| formula | symmetry | system | functional | γ_surf [J/m^2] |
|---|---|---|---|---|
| In2GaAsSb2 (010) surface | Imm2, No. 44 | 6.7 Å thick film | PET-OMAD-S+D3(BJ) (machine-learned potential) | 0.7 |